Simulation summary

Task: estimate the r²SCAN result for Sc10Sn3Te3 in P-62m.
Answer: bulk modulus K 74 GPa

Q: What does the study of a defect (r2SCAN, against HSE06's band edges, with one trapped carrier's self-interaction removed) give for Li in an interstitial position in magnesium orthogermanate (Mg₂GeO₄) in Fd3̄m, No. 227?
A: The defect formation enthalpy at mid-gap E_F under the growth conditions most favourable to the defect is 1.70 eV and the midgap interstitial formation energy E_form relative to the elemental phase is -0.20 eV.